{"formula": "TiW4", "sg": "R-3m", "xc": "r2SCAN", "rigidity modulus [GPa]": 113, "Young's modulus [GPa]": 299}
{"formula": "NaCu4S4", "sg": "P-3m1", "xc": "r2SCAN", "rigidity modulus [GPa]": 24, "Young's modulus [GPa]": 63}
{"formula": "PrHfF7", "sg": "P21", "xc": "r2SCAN", "rigidity modulus [GPa]": 27, "Young's modulus [GPa]": 68}
{"formula": "Ta3SnC", "sg": "Cmcm", "xc": "r2SCAN", "rigidity modulus [GPa]": 67, "Young's modulus [GPa]": 180}